Simulation summary

[r2SCAN on HSE06 geometries] theta-aluminum(III) oxide, complex formed by gallium incorporated on the aluminum sublattice and hafnium incorporated on the aluminum sublattice, charge 0, spin 1/2, on the Al site with 4 O at a mean 1.77 Å and the Al site with 6 O at a mean 1.93 Å, about C1 symmetry, nucleus: Al with 6 O at 1.79 to 2.01 Å, 3.06 Å from the atom with the most spin (remark: this charge is never the stable one; the isotropic part lacks core polarization): isotropic ²⁷Al HFCC = 65.0 MHz, axial part b of the aluminum-27 hyperfine interaction (A∥ = A_iso + 2b) = 2.35 MHz
[DD-PBE0 on HSE06 geometries] wurtzite aluminium nitride, sodium incorporated on the aluminum sublattice, charge +2, spin 1, about C3v symmetry, nucleus: Al with 4 N at 1.86 to 1.89 Å, 1.89 Å from the atom with the most spin, mean of 6 alike (remark: the ground state is unsure; may be spin-contaminated; the isotropic part lacks core polarization): isotropic ²⁷Al HFCC = -14.4 MHz, axial part b of the aluminum-27 hyperfine interaction (A∥ = A_iso + 2b) = 0.60 MHz